First-principles data

ωB97X-D3(BJ) run on gaseous As(NH2)⁻, doublet, anion of: amidoarsenic finished: As-N internuclear distance = 1.905 Å
transition-state theory on r2SCAN+rVV10 run on W (110), bare, reaction Ru(tmm)(CO)3 → Ru(tmm)(CO)2* + CO* (Ru(tmm)(CO)3 = tricarbonyl(trimethylenemethane)ruthenium) at a full inhibitor layer of butylphosphonic acid (bound by BuPO3H2 → PC4H10O3* + ½ H2; 5.4 per nm²), cell footprint 1.48 nm², gas pressure set to 10 Pa (remark: not checked against measurements; from a constrained structure, not a true saddle; the inhibitors move aside, over an unknown barrier; with estimated vibrations) finished: log10 A (s⁻¹), reaction from the adsorbed state, 250 °C = 10.4, log10 of the first-order rate constant for reaction of the adsorbed species, in s⁻¹, at 250 °C = -67.2
r2SCAN+rVV10 run on unsupported (210) nanosheet of 16 cation layers taken from cubic rock-salt MgO (Fm-3m), 2×1 slab, coverage of 4 H2O per 39 Å² on each face (remark: the same calculation in HSE06 missed its lab check; sensitive to the arrangement of H; the k-mesh can miss a band edge) finished: ionisation energy from the bulk band edge (mean of both faces) = 4.13 eV
HSE06 run on polar orthorhombic hafnium(IV) oxide (Pca21), nitrogen atom occupying an oxygen lattice site (N_O), charge 0, spin 1/2, on the O site with 3 Hf at a mean 2.10 Å, about C1 symmetry, nucleus: O with 4 Hf at 2.13 to 2.24 Å, 2.78 Å from the atom with the most spin (remark: the electron may be partly the host's own) finished: site-projected net spin of p character (PAW sphere) = 0.019 electrons
r2SCAN run on glassy Ga2O3, Ga atom (with a share of the trapped electrons; neighbours O at 1.91, 1.93 and 1.95 Å; nearest metal Ga at 2.45 Å; 1.14 Å from the defect) at an O vacancy holding one H (charge -1; as H on metal; the missing O was bonded to 3 Ga; nearest metals Ga at 1.1 Å, Ga at 1.6 Å, Ga at 2.5 Å, Ga at 3.1 Å and Ga at 3.4 Å) (remark: not checked against measurements; a learned potential made the glass; metals trap two of the electrons, and in HSE06 such forms are almost never as stable as charge +1; without the cell's charged background, about 0.2 eV higher per unit of positive charge; with the core hole its sign may differ) finished: Ga 1s BE shift (initial state only) vs. mean Ga BE of the defect-free film = 0.29 eV, initial-state Ga 1s core-level binding energy shift relative to the same atom in the defect-free structure = 0.32 eV
HSE06 run on Cl on O's site in amorphous In-Zn oxide (In:Zn = 1:3), at an O site originally bonded to In at 2.08 Å, In at 2.11 Å, Zn at 2.15 Å, In at 2.35 Å (remark: a learned potential made the glass; not checked against measurements; one site in one model; in a larger cell the conduction band may take its electrons) finished: Ec − ε(1+/1-) = -1.53 eV
r2SCAN molecular dynamics run on single MoS2 sheet, one impact of a neutral 5 eV Cl atom, projectile launched perpendicular to the surface, aimed to miss one top-layer sulfur atom by 1.44 Å and another by 1.89 Å, 0 K target, depths taken from the highest host atom, negative above it (remark: one trajectory, not a mean) finished: slab KE at t = 89.7 fs = 1.93 eV, slab KE at t = 108.2 fs = 1.36 eV, slab KE at t = 127.2 fs = 1.13 eV, slab KE at t = 147.3 fs = 2.03 eV, slab KE at t = 190.8 fs = 1.59 eV
PBE0-D3(BJ)//ωB97X-D3(BJ) run on the product complex of the gas-phase ligand exchange VOCl3 + BH3 → VH(O)Cl2 + BH2Cl, singlet (remark: not checked against measurements) finished: enthalpy relative to the separated reactants at 298 K = -74.4 kJ mol⁻¹
CCSD(T) with measured sublimation enthalpies and rev-vdW-DF2's formation energy of the solid run on reaction Ru(acac)2(CO)2(g) + 4/3 Al(CH3)3(g) → RuAl(s) + 1/3 Al(acac)(CH3)2(g) + 5/3 CH3CCC(CH3)O(g) + 17/6 CO(g) + 5/2 CH4(g) + 5/6 H2O(g), acac: acetylacetonate finished: enthalpy of reaction at 298 K = 1.89 eV
rev-vdW-DF2 run on Si* + MoCl4* → SiCl* + MoCl3* on Si-terminated Mo3Si(110) finished: transition-state Mo–Cl bond length for the bond being broken = 3.43 Å, Cl-Si bond length in the transition state (forming bond) = 2.50 Å, abs(ν_imag) at the TS, rigid slab = 41 1/cm, net charge on the adsorbate at the saddle point (Bader partitioning) = -1.11 e, ΔZPE‡ (forward) = -0.01 eV
LAK ΔSCF on r2SCAN geometries run on amorphous 2:1:2 indium-gallium-zinc oxide, Zn atom (with a share of the trapped electrons; neighbours O at 1.97, 1.99 and 2.43 Å; nearest metal Zn at 2.42 Å; 3.52 Å from the defect) at interstitial H (charge -1; as a hydroxyl; nearest metals Zn at 2.6 Å, In at 2.7 Å, In at 2.7 Å, In at 2.8 Å and Zn at 3.0 Å) (remark: not checked against measurements; a learned potential made the glass; metals trap two of the electrons, and in HSE06 such forms are almost never as stable as charge +1; includes a lasting rearrangement of the glass; without the cell's charged background, about 0.2 eV higher per unit of positive charge) finished: Zn 2p core-level shift (CLS) from the mean Zn binding energy in the pristine film = 0.23 eV
r2SCAN run on amorphous In-Zn oxide (In:Zn = 1:1), In atom (bonded to 5 O; 2.73 Å from the defect) at an O vacancy holding two H (charge +2; as one H on metal and a hydroxyl; the missing O was bonded to 3 In and 1 Zn; nearest metals Zn at 1.9 Å, In at 2.2 Å, In at 2.2 Å, In at 2.7 Å and Zn at 3.3 Å) (remark: such values missed their lab check, which had only other elements; a learned potential made the glass; the structure isn't a minimum in HSE06) finished: ¹¹⁵In C_Q = -260 MHz, quadrupolar asymmetry = 0.48